Computed values

## CrV2Se2S4 in Pc
r²SCAN+rVV10 results
vibrational free energy (50 K): 45 meV/atom
vibrational free energy (100 K): 43 meV/atom
vibrational free energy (200 K): 30 meV/atom
vibrational free energy (298 K): 9 meV/atom
vibrational free energy (600 K): -99 meV/atom
vibrational free energy (1000 K): -299 meV/atom

## Rb4SiTe4 in P42/nmc
r²SCAN+rVV10 results
highest phonon frequency: 353 cm-1
highest longitudinal phonon frequency at gamma: 352 cm-1
mean phonon frequency: 101 cm-1
Debye temperature of the mean phonon frequency: 194 K
widest phonon gap: 177 cm-1
zero point energy: 18.8 meV/atom